Computed values

Within HSE06, Na$_{3}$Ni(AsO$_{4}$)(CO$_{3}$) (P2$_{1}$/m) is found to have a ΔH$_{f}$ of -1.70 eV per atom.